Calculated properties

We ran r2SCAN ΔSCF on r2SCAN+rVV10 geometries on a surface Al atom (bonded to 4 O and F, and to F of the adsorbate; 1.7 Å below the adsorbate-free surface's top heavy atom) beside intact adsorbed XeF2 on amorphous Al2O3 with 7.2 F per nm² (coverage 0.90 per nm²) (remark: its lab check passed, but had no case like this; one small patch, and a learned potential made the glass; the surface is metastable, as it has a lower form; at best metastable, as a reacted form is lower) and found that its binding energy offset of the aluminum 2p3/2 photoemission peak from the substrate's own peak is 0.75 eV, its Al 2p3/2 core-level shift excluding final-state screening, relative to the same line of the substrate is 0.57 eV and its relaxation contribution to the Al 2p3/2 chemical shift with respect to the substrate peak is 0.18 eV.